Crystal  Space group  Method  Net magnetic moment [μB/atom]
LiIr  P6_3/mmc, No. 194  DFT-r2SCAN  0.0